Simulation summary

We ran r2SCAN+rVV10//rev-vdW-DF2 on cyclo[CH2CH2CH2CHCH] adsorbed on Si-terminated ZrSi2(021) (axes c < a < b) (remark: the same calculation in rev-vdW-DF2 missed its lab check on binding energies) and found that its harmonic free energy of adsorption at 10 Pa (200 °C) is -0.13 eV, its harmonic free energy of adsorption at 10 Pa (300 °C) is 0.15 eV and its harmonic free energy of adsorption at 10 Pa (400 °C) is 0.43 eV.
We ran r2SCAN + Boltzmann transport with a constant mean free path on L12 InAg3 (geometry optimized at the r²SCAN level) (remark: this method missed its lab check; the bands' parts of the mean Hall coefficient nearly cancel, so unequal scattering could change even its sign) and found that its ordinary weak-field Hall coefficient at 295 K (negative if electron-like) is -0.015 ×10⁻¹⁰ m³/C.
When a zinc-vacancy complex in silicon (total spin moment of 0 μB in the 0 charge state and 1 μB in the -1 charge state) is calculated with HISS (remark: it has rearranged away from the named sites; this method missed its lab check), the transition level above valence band (0/-1) is 0.58 eV and the transition level below conduction band (0/-1) is 0.84 eV.
We ran r2SCAN+rVV10 on a C atom (in C2H2; bonded to H and C, and to Si of the surface) of reacted C2H2 (turned into C2H3O (with OH from the slab, on Si)) on α-cristobalite SiO2 (101) with silanol number α_OH = 4.9 nm⁻² (single silanols) (surface coverage 0.61 nm⁻²) (remark: other products may be lower) and found that its bond length C-H is 1.09 Å, its bond length C-C is 1.34 Å, its bond length C-Si (to the surface) is 1.83 Å and its height above the adsorbate-free surface's top heavy atom is 0.1 Å.
We ran r2SCAN+rVV10 on a free-standing (100) film of 6 cation layers cut from polar orthorhombic (Pca21) HfO2 (polar axis c, bare) (remark: not checked against measurements; the k-mesh can miss a band edge) and found that its ionisation energy (mean of both faces) is 7.67 eV, its electron affinity (mean of both faces) is 3.38 eV and its calculated band gap (counting any surface states) is 4.29 eV.
We ran PBEsol + Landauer transport on the Ta-doped Σ19 (116)[1-10] symmetric tilt grain boundary of bcc Mo (substitutional at Mo site, 3.27 solute atoms/nm²) (remark: the same calculation in r2SCAN missed its lab check on pure metals' clean boundaries; may not be converged) and found that its specific resistance added to the clean boundary's is -0.126 fΩ m², its specific resistance is 0.694 fΩ m², its mean electron reflection probability is 46.9 % and its Landauer conductance per area is 0.6763 ×10¹⁵ S/m².
We ran LAK on r2SCAN geometries on an O atom (neighbours Ga at 1.81 Å (which has 4 O), Zn at 1.89 Å (3 O), Zn at 1.97 Å (4 O); 2.97 Å from the defect) at an O vacancy holding one H (charge +1; as H on metal; the missing O was bonded to 2 Ga and 2 Zn; nearest metals Zn at 1.6 Å, Zn at 2.2 Å, Ga at 2.3 Å, Ga at 2.6 Å and Ga at 3.5 Å) in amorphous InGaZnO4 generated with a cooling rate of 3 K/ps (remark: such values missed their lab check; a learned potential made the glass) and found that its quadrupole coupling C_Q of ¹⁷O is 4.43 MHz and its field-gradient asymmetry η is 0.33.
We ran ωB97M-V//ωB97X-D3(BJ) on F⁻ formation from gas-phase TaOF⁻ by neutral loss of TaO (remark: not checked against measurements) and found that its dissociation energy at 0 K is 4.23 eV.